DFT results

formula	system	method	remark	result
hydroxyl-covered monoclinic HfO<sub>2</sub>(001) with a bridging OH density of 7.6 × 10¹⁴ cm⁻²	surface Hf atom (bonded to 7 O; 1.3 Å below the adsorbate-free surface's top heavy atom) beside reacted XeF2 (split into Xe (with no bond to the surface) and 2 × F (on Hf)), coverage 0.95 per nm²	r2SCAN on r2SCAN+rVV10 geometries	other products may be lower	atoms-in-molecules (AIM) charge on Hf in the ground state 2.61 e; Bader charge on Hf in the core-hole state, including the charge of the hole 2.75 e
baddeleyite (zirconia)	Si-Hf pair (SiZr–HfZr), charge 0, atom: Hf with 7 O at 2.04 to 2.27 Å, part of the defect	r2SCAN meta-GGA	-	QTAIM atomic charge of Hf in the ground state 2.65 e